- aqueous oxidation of the Si-H bond of Si(SiH3)(CH3)(OH)-H (a cluster model of silicon with carbon) by H2O2, stepwise oxidative pathway, 1 M etchant, 3 added explicit waters: ωB97M-V/C-PCM//B3LYP-D4 (remark: this method missed its lab check; the change with temperature is unreliable) log10 of the pseudo-first-order Eyring rate constant per bond in s⁻¹ at 80 °C and 1 mol/L etchant -6.7
- aqueous-phase scission of the Si-C linkage by HF₂⁻ in the Si(OSiH₃)₃-CH₃ cluster representing an organosilicate low-κ dielectric, extra explicit waters: 3, etchant: 1 M, mechanism: associative: LC-ωPBE-D3(BJ)/SMD//B3LYP-D4 (remark: this method missed its lab check; the change with temperature is unreliable) log10 of the pseudo-first-order Eyring rate constant per bond in s⁻¹ at 80 °C and 1 mol/L etchant -13.5
- Ge–O bond cleavage in Ge(OH)₃-OSi(OH)₃ (a cluster model of SiGe oxide) by aqueous OH⁻, extra explicit waters: 3, etchant: 1 M, mechanism: associative: r2SCAN-D4/SMD//B3LYP-D4 (remark: this method missed its lab check; the change with temperature is unreliable) log10 of the pseudo-first-order Eyring rate constant per bond in s⁻¹ at 80 °C and 1 mol/L etchant 8.7
- aqueous SiHF₂-H + H2O reaction (Si-H cleavage), model with 3 extra explicit waters, reacting associatively in pure water: DLPNO-CCSD(T)/CBS//B3LYP-D4 plus ωB97M-V/SMD solvation (remark: this method missed its lab check; the change with temperature is unreliable) common logarithm of the transition-state theory (TST) rate per bond per second in pure water at 80 °C 0.4, common logarithm of the transition-state theory (TST) rate per bond per second in pure water at 160 °C 1.4